crystal	symmetry	functional	optimally tuned αSR [%]	spread of the Wannier function used for tuning [Å²]
Li₂Lu₃HfTa₂O₁₁N	P1	an optimally tuned hybrid (PBE-based)	22.3	1.68